{"compound": "a-InZnO (In:Zn = 2:1)", "system": "In atom (bonded to 5 O; 2.66 Å from the defect) at an O vacancy (charge +2; the missing O was bonded to 1 In and 3 Zn; nearest metals Zn at 1.8 Å, Zn at 2.0 Å, In at 2.7 Å, Zn at 2.7 Å and In at 3.3 Å)", "method": "DFT (r2SCAN)", "remark": "not checked against measurements; a learned potential made the glass; without the cell's charged background, about 0.2 eV higher per unit of positive charge; with the core hole its sign may differ", "ΔE_B(In 1s, initial state) with respect to the pristine-film In average [eV]": 0.58, "initial-state chemical shift of the In 1s XPS binding energy from the same atom's defect-free value [eV]": 0.41}